DFT results

CdMgSe2 [P3m1], P3m1 atomic arrangement with 25% mixed pairs by DFT (PBE) -> energy relative to the P63mc order -1.300 meV/atom
PbSiC2 [P3m1], P3m1 atomic arrangement with 25% mixed pairs by PET-OMat-S (machine-learned potential) -> energy relative to the P63mc order 23.88 meV/atom
Zn2MgO3 [P3m1], P3m1 atomic arrangement with 33% mixed pairs by revPBE (remark: doubtful: it includes the strain energy of another functional's geometry) -> energy relative to the P63mc order -0.212 meV/atom
ZrSiC2 [P3m1], P3m1 atomic arrangement with 25% mixed pairs by PET-OMAD-S (machine-learned potential) -> energy relative to the P63mc order -46.59 meV/atom
WSeTe [P-3m1], P-3m1 atomic arrangement with 10% mixed pairs by HSE06 hybrid DFT (remark: doubtful: it includes the strain energy of another functional's geometry) -> energy relative to the P63mc order 4.618 meV/atom
AlGa2N3 [P3m1], P3m1 atomic arrangement with 33% mixed pairs by DFT (PBEsol) -> energy relative to the P63mc order -0.026 meV/atom
AlCrTiC [P3m1], P3m1 atomic arrangement with 33% mixed pairs by DFT-LDA (remark: doubtful: it includes the strain energy of another functional's geometry) -> energy relative to the P63mc order 11.15 meV/atom
Ga3PAs2 [P3m1], P3m1 order with 33% unlike pairs by RPBE (remark: doubtful: it includes the strain energy of another functional's geometry) -> energy relative to the P63mc order -0.015 meV/atom
MgHgSe2 [P3m1], P3m1 atomic arrangement with 12% mixed pairs by RPBE (remark: doubtful: it includes the strain energy of another functional's geometry) -> energy relative to the P63mc order -7.336 meV/atom
TiSiC2 [P3m1], P3m1 order with 25% unlike pairs by MACE-MPA-0 (machine-learned potential) -> energy relative to the P63mc order -20.54 meV/atom
TaSiC2 [P3m1], P3m1 atomic arrangement with 25% mixed pairs by TPSS (remark: doubtful: it includes the strain energy of another functional's geometry) -> energy relative to the P63mc order -84.46 meV/atom
Al2GaN3 [P3m1], P3m1 atomic arrangement with 33% mixed pairs by PBEsol+D3(BJ) (remark: doubtful: it includes the strain energy of another functional's geometry) -> energy relative to the P63mc order -0.061 meV/atom
SnSiC2 [P3m1], P3m1 atomic arrangement with 25% mixed pairs by DFT (PBEsol) (remark: doubtful: it includes the strain energy of another functional's geometry) -> energy relative to the P63mc order 20.27 meV/atom
TaGeC2 [P3m1], P3m1 atomic arrangement with 38% mixed pairs by revPBE (remark: doubtful: it includes the strain energy of another functional's geometry) -> energy relative to the P63mc order -39.35 meV/atom